Formula; Case; Theory; Remark; Result
gas-phase dissociation GaMe3(AsH3)⁻ → GaMe3⁻ + AsH3; -; ωB97M-V//ωB97X-D3(BJ); "not checked against measurements; the ion is at best metastable; a dipole-bound anion wouldn't show in this basis"; dissociation energy at 0 K 0.33 eV
NH3 on NiSi(111) with mixed Ni/Si termination; in-plane cell area 1.16 nm²; RPBE//rev-vdW-DF2; "not checked against measurements; at best metastable in rev-vdW-DF2"; "integral adsorption energy per adsorbate at 3.5 nm⁻² (negative if bound) -0.29 eV; integral adsorption energy per adsorbate at 4.3 nm⁻² (negative if bound) -0.13 eV; integral adsorption energy per adsorbate at 5.2 nm⁻² (negative if bound) 0.01 eV"
AsH3 on unpassivated, bare Mo(110); coverage 0.89 per nm², reacted: split into As (on Mo) and 3 × H (on Mo), 3 As-H bonds opened; r2SCAN+rVV10; "this method missed its lab check; other products may be lower"; reactive adsorption energy relative to the gas-phase molecule (negative = exothermic) -5.38 eV
the reaction AlH2(N(CH3)3)* → AlH2* + N(CH3)3* on Ir(111); -; harmonic transition-state theory on r2SCAN+rVV10//rev-vdW-DF2; "the same calculation in rev-vdW-DF2 missed its lab check on barriers; a bond is so stretched that an adsorbate may be little more than its pieces"; base-10 logarithm of the per-site reverse rate constant in s⁻¹ at 300 °C and unit coverages 3.2